Computed values

| Formula | Case | Method | Remark | Isotropic ¹¹⁵In hyperfine coupling (mean over 11 sites where that is In) [MHz] | Isotropic ¹¹⁵In hyperfine coupling (lowest of 11 sites where that is In) [MHz] | Isotropic ¹¹⁵In hyperfine coupling (highest of 11 sites where that is In) [MHz] | Scatter (1σ) of the isotropic ¹¹⁵In hyperfine coupling (over 11 sites where that is In) [MHz] | Isotropic ¹¹⁵In hyperfine coupling (mean over the 4 sites where it's bonded to 4 O) [MHz] | Isotropic ¹¹⁵In hyperfine coupling (mean over the 6 sites where it's bonded to 5 O) [MHz] |
|---|---|---|---|---|---|---|---|---|---|
| a-InGaZnO4 model prepared by cooling at 3 K/ps | metal with the most spin at an O vacancy (charge +1) | LAK on r2SCAN geometries | not checked against measurements; a learned potential made the glass; the isotropic part lacks core polarization; such forms are almost never the stable ones; most sites may ionize in a larger cell | 3388 | 1342 | 6641 | 1501 | 3493 | 2775 |